First-principles data

formula	system	functional	remark	result
Cl_O-doped Zn2SnO4 (P4122) at 6.25% site fraction, 3.1×10²¹ Cl/cm³	periodic array of neutral dopants, site beside 3 Zn and 1 Sn, at the undoped r2SCAN lattice, no spin-orbit coupling	TASK on r2SCAN geometries	the same calculation in HSE06 missed its lab check	Fermi energy EF above the valence-band maximum (VBM) 4.587 eV; shift of the absorption edge to higher energy 1.693 eV; electron optical effective mass 0.653 m₀; unscreened plasma frequency 2.55 eV
AlP (F-43m) with Sn on 6.25% of the Al sites (1.5×10²¹ cm⁻³)	periodic array of neutral dopants, at the undoped r2SCAN lattice, no spin-orbit coupling	DFT (r2SCAN)	the same calculation in HSE06 missed its lab check; the Fermi level is uncertain	Fermi energy EF above the valence-band maximum (VBM) 2.371 eV